Simulation summary

Ga-doped Si (10^19.15 cm⁻³) grown at 700 °C
functional: VASP (PBEsol with hybrid band edges)
log10 p (cm^-3): 19.15
log10 of the compensating charge density in cm⁻³: 13.66
supersaturation (μ − μ_sat): 0.0950 eV

WS2 doped to 10^17 cm⁻³ with niobium and grown at 900 °C with the anion chemical potential a fraction 0 of the way from the anion-poor to the anion-rich limit
functional: HSE06 defect energies in mass action
log10 p (cm^-3): 16.38
supersaturation (μ − μ_sat): -1.18 eV

ZnTe doped to 10^17.75 cm⁻³ with lithium and grown at 1000 °C with the anion chemical potential a fraction 0.7 of the way from the anion-poor to the anion-rich limit
functional: our DFT code (r2SCAN)
log10 p (cm^-3): 18.95
log10 of the compensating charge density in cm⁻³: 14.56
log₁₀(solubility/cm⁻³): 20.64
supersaturation (μ − μ_sat): -0.946 eV

GaSe, doped with 10^18.7 cm⁻³ Zn, grown at 900 °C with anion share 1 and 10^0 bar of hydrogen, annealed at 600 °C
functional: HSE06 defect energies in mass action
log10 p (cm^-3): 16.79
log10 of the compensating charge density in cm⁻³: 16.23
supersaturation (μ − μ_sat): 0.343 eV

SnS, doped with 10^19 cm⁻³ Tl, grown at 500 °C with anion share 1
functional: HSE (33% exact exchange) defect energies in mass action
log10 p (cm^-3): 19.25
log10 of the compensating charge density in cm⁻³: 14.68
log₁₀(solubility/cm⁻³): 19.71
supersaturation (μ − μ_sat): -0.193 eV

AlSb doped to 10^18.35 cm⁻³ with zinc and grown at 600 °C with the anion chemical potential a fraction 0.55 of the way from the anion-poor to the anion-rich limit
functional: our DFT code (r2SCAN)
log10 p (cm^-3): 18.25
acceptor ionisation energy: 0.0334 eV
supersaturation (μ − μ_sat): -0.695 eV

crystal of BAs with beryllium doping of 10^18.5 per cm³, thermally annealed at 575 °C following 900 °C growth at anion share 0.25 under hydrogen at 10^−3 bar
functional: VASP (PBEsol with hybrid band edges)
log10 p (cm^-3): 18.38
supersaturation (μ − μ_sat): -0.344 eV

4H-SiC, doped with 10^19.5 cm⁻³ Al, grown at 1200 °C with anion share 1
functional: our DFT code (r2SCAN)
log10 p (cm^-3): 18.75
log10 of the compensating charge density in cm⁻³: 13.33
supersaturation (μ − μ_sat): 0.0788 eV